DFT results

compound & symmetry & case & method & mean density of states in a window of roughly ±0.2 eV centred on E$_F$ [states/eV per atom] \\
\hline
PbSiSe$_2$Te & - & isolated sheet & r²SCAN & 0.267 \\
LaAl$_2$Zn$_2$ & P$\bar{3}$m1 & - & WC & 0.759 \\
rock-salt cerium monocarbide & - & cell parameters taken from CeN & GGA-PBE & 0.897 \\
PtPdGeSi & Pmc2$_1$ & +1.6% uniaxial deformation along [001] & PBE+SOC & 0.253 \\